Simulation summary

LC-ωPBE-D3(BJ)/SMD//B3LYP-D4 with no outer waters run on aqueous conversion of [Ce(C10H12N2O8)(H2O)2]⁻ (distorted dodecahedral, doublet, ligand bound by 2 amine N and 4 carboxyl O) to [Ce(C10H12N2O8)(H2O)]⁻ (pentagonal bipyramidal, doublet, ligand bound by 2 amine N and 4 carboxyl O), balanced by liquid water; ligand, in any protonation state: ethylenediaminetetraacetate (remark: not checked against measurements) finished: ΔG°(25 °C) = -2.7 kJ/mol
PBE0-D3(BJ)/SMD//B3LYP-D4 with no outer waters run on the aqueous conversion of [La(OH)3(H2O)4] (roughly pentagonal bipyramidal, singlet) to [La(OH)3(H2O)] (tetrahedral, singlet), balanced by liquid water (remark: not checked against measurements) finished: ΔG°(25 °C) = -22.8 kJ/mol
ωB97M-V/SMD//B3LYP-D4 with no outer waters run on the aqueous conversion of [AsO2(HO2)2]⁻ (distorted tetrahedral, singlet, ligand bound by 2 O, protonated at O ×2) to [As(HO2)2(OH)4]⁻ (octahedral, singlet, ligand bound by 2 O, protonated at O ×2), balanced by liquid water; ligand, in any protonation state: peroxide (remark: not checked against measurements) finished: ΔG°(25 °C) = 5.6 kJ/mol
LC-ωPBE-D3(BJ)/SMD//B3LYP-D4 with no outer waters run on aqueous conversion of [WO2(C2HO4)(C2H2O4)(OH)(H2O)] (distorted octahedral, singlet, ligand bound by 2 carboxyl O, protonated at carboxyl O ×3) to [WO2(C2HO4)2(H2O)] (octahedral, singlet, ligand bound by 3 carboxyl O, protonated at carboxyl O ×2), balanced by liquid water; ligand, in any protonation state: oxalate (remark: not checked against measurements) finished: ΔG°(25 °C) = -9.3 kJ/mol
LC-ωPBE-D3(BJ)/SMD//B3LYP-D4 with no outer waters run on aqueous conversion of [Cu(NCS)(H2O)3] (distorted tetrahedral, singlet, ligand bound by 1 N) to [Cu(NCS)(H2O)2] (T-shaped, singlet, ligand bound by 1 N), balanced by liquid water; ligand, in any protonation state: thiocyanate (remark: not checked against measurements) finished: ΔG°(25 °C) = -13.2 kJ/mol
ωB97M-V/SMD//B3LYP-D4 with 12 explicit outer waters and a learned potential's vibrations run on aqueous conversion of [Al(C6H13NO4)(OH)(H2O)4]²⁺ (octahedral, singlet, ligand bound by 1 carboxyl O, protonated at alcohol O ×2 and amine N) to [Al(C6H12NO4)(H2O)2]²⁺ (octahedral, singlet, ligand bound by 2 alcohol OH, 1 amine N and 1 carboxyl O, protonated at coordinated alcohol O ×2), balanced by liquid water; ligand, in any protonation state: bicinate (remark: not checked against measurements; unsure by about 10 kJ/mol) finished: ΔG°(25 °C) = 10.0 kJ/mol
r2SCAN-D4/SMD//B3LYP-D4 with no outer waters run on aqueous conversion of [LaCl2(H2O)7]⁺ (capped square antiprismatic, singlet) to [LaCl2(H2O)5]⁺ (capped trigonal prismatic, singlet), balanced by liquid water (remark: not checked against measurements) finished: ΔG°(25 °C) = 8.4 kJ/mol
ωB97M-V/SMD//B3LYP-D4 with no outer waters run on aqueous conversion of [Co(C3H2O4)(H2O)4]⁺ (octahedral, singlet, ligand bound by 2 carboxyl O) to [Co(C3H3O4)(OH)(H2O)4]⁺ (octahedral, quintet, ligand bound by 1 carboxyl O, protonated at carboxyl O), balanced by liquid water; ligand, in any protonation state: malonate (remark: not checked against measurements) finished: ΔG°(25 °C) = 50.2 kJ/mol
PBE0-D3(BJ)/SMD//B3LYP-D4 with no outer waters run on the aqueous conversion of [Bi(H2PO4)(OH)(H2O)4]⁺ (pentagonal pyramidal, singlet, ligand bound by 1 phosphoryl O, protonated at phosphoryl O ×2) to [Bi(HPO4)(H2O)4]⁺ (octahedral, singlet, ligand bound by 2 phosphoryl O, protonated at phosphoryl O), balanced by liquid water; ligand, in any protonation state: phosphate (remark: not checked against measurements) finished: ΔG°(25 °C) = 11.8 kJ/mol
PBE0-D3(BJ)/SMD//B3LYP-D4 with no outer waters run on aqueous conversion of [Cd(CH2N5)(H2O)5]⁺ (distorted octahedral, singlet, ligand bound by 1 ring N) to [Cd(CH2N5)(H2O)4]⁺ (square pyramidal, singlet, ligand bound by 1 ring N), balanced by liquid water; ligand, in any protonation state: 5-aminotetrazolate (remark: not checked against measurements) finished: ΔG°(25 °C) = 3.3 kJ/mol
ωB97M-V/SMD//B3LYP-D4 with 12 explicit outer waters and a learned potential's vibrations run on aqueous conversion of [Ga(H2NSO3)(H2O)5]²⁺ (octahedral, singlet, ligand bound by 1 sulfuryl O) to [Ga(H2NSO3)(H2O)5]²⁺ (octahedral, singlet, ligand bound by 1 amide N), ligand, in any protonation state: sulfamate (remark: not checked against measurements; unsure by about 10 kJ/mol) finished: ΔG°(25 °C) = 2.0 kJ/mol
r2SCAN-D4/SMD//B3LYP-D4 with no outer waters run on the aqueous conversion of [CuI(H2O)3] (distorted tetrahedral, singlet) to [CuI(H2O)2] (trigonal planar, singlet), balanced by liquid water (remark: not checked against measurements) finished: ΔG°(25 °C) = -5.1 kJ/mol